Calculated properties

gas-phase reaction RuCp(SiH3)(CO)2 → RuCp(SiH3)(CO) + CO by CCSD(T)//PBE0-D3(BJ) => bond strength as the dissociation enthalpy at T = 298 K 178.9 kJ mol⁻¹
solid In(C7H11N2)(Me)2 (C7H11N2 has SMILES CN(C)Cc1ccc[n-]1), molecular solid, space group: P21/c, formula units per primitive cell: 4, packing: hypothetical, from the Al analog by r2SCAN+rVV10//rev-vdW-DF2 (remark: the same calculation in rev-vdW-DF2 missed its lab check on differences between like compounds; the real compound may be bridged, and far less volatile) => static sublimation energy without vibrational contributions 106.8 kJ mol⁻¹, enthalpy of sublimation at 298 K, estimated as the static sublimation energy minus 2RT 101.9 kJ mol⁻¹
unsupported 5-cation-layer Hf0.5Zr0.5O2 (011) slab cleaved from the antipolar Pbca phase, pristine surface, alternating planes of hafnium and zirconium, indexed using lattice parameters 10.0, 5.2 and 5.1 Å by LDA on r2SCAN+rVV10 geometries (remark: not checked against measurements; it may have no barrier to the lower form; only metastable) => surface energy γ (mean of both faces) 1.98 J/m², excess energy over the monoclinic bulk crystal (space group P21/c) 928.9 meV per cation, abs(E_vac(top face) − E_vac(bottom face)) 0.53 eV
gas-phase electron-impact dissociative ionization e + TiCl2(NH3) → TiCl(NH3)⁺ + Cl + 2e by r2SCAN-D4//ωB97X-D3(BJ) (remark: not checked against measurements) => thermochemical threshold at 0 K 11.06 eV
free pair of neutral molybdenum and bismuth atoms, lowest-energy state found, zero impact parameter, as a function of c.m. collision energy by scalar-relativistic PBE0 (remark: not checked against measurements) => closest-approach distance at 300 eV 1.002 Å, closest-approach distance at 1000 eV 0.749 Å, closest-approach distance at 3000 eV 0.547 Å
zincblende zinc sulfide in F-43m, #216, H at an interstitial site, in the most stable geometry along its diffusion pathway by r2SCAN (remark: not checked against measurements) => trace of the relaxation volume tensor for q = +1, E_F at the VBM 13.8 Å³, relaxation volume ΔV_rel of the +1 charge state, Fermi energy at the conduction band edge 23.2 Å³
sphalerite-structure AlN:(Li,V) with 4.17 at.% Li and 4.17 at.% V relative to all cations, σ = 0, single SQS configuration, Al44Li2V2N48 by r2SCAN+rVV10 (remark: the same calculation in HSE06 missed its lab check; a structure has almost no gap, so the k-mesh may be too coarse) => calculated VBM–CBM gap (counting any defect levels) 0.00 eV
single Mo adatom on Cu(1 ML, pseudomorphic)/Co(0001) by transition-state theory on r2SCAN+rVV10 with RPBE's prefactor (remark: not checked against measurements; the added element's arrangement is assumed; only a scale, as the barrier is under 3 kT) => Γ_hop per path in the easiest direction at 25 °C 5.2e+11 s⁻¹, Γ_hop per path in the easiest direction at 100 °C 6.2e+11 s⁻¹, Γ_hop per path in the easiest direction at 250 °C 7.6e+11 s⁻¹, Γ_hop per path in the easiest direction at 400 °C 8.4e+11 s⁻¹